hybrid DFT (HSE06) predicts that LiPb3SiSe4Br3 [P63] has a calculated band gap of 3.2 eV.

r2SCAN0 gives Ba<sub>4</sub>HfO<sub>6</sub> (barium hafnium oxide) [R-3c] a calculated band gap of 5.5 eV.

hybrid DFT (HSE06) gives LuAg4Sc3S8 [P3m1] a calculated band gap of 2.6 eV.

hybrid DFT (HSE06) predicts that Zn11SnTe8Se4 [P1] has a calculated band gap of 1.8 eV.

r2SCANh gives MoTe<sub>15</sub>O<sub>48</sub> [R-3] a calculated band gap of 3.0 eV.

DFT (r2SCAN) gives ZrAs<sub>2</sub>O<sub>7</sub> [P2<sub>1</sub>/c] a calculated band gap of 4.8 eV.

hybrid DFT (HSE06) predicts that Sn<sub>6</sub>GaCa<sub>7</sub>KTe<sub>7</sub>O<sub>42</sub> [P3] has a calculated band gap of 4.6 eV.

DFT (r2SCAN) predicts that Ru<sub>15</sub>Zn<sub>2</sub>Al intermetallic [C2/m] has a calculated band gap of 0.0 eV.